Simulation summary

trigonal Y3Ga3Al2SnO14 (space group P321, No. 150) was studied in a fit to the RPA's screening (on r2SCAN's bands), where its screening wave vector equals 1.42 Å⁻¹.
Within a fit to the RPA's screening (on r2SCAN's bands), chalcopyrite BeSnP2 is found to have a screening wave vector of 1.24 Å⁻¹.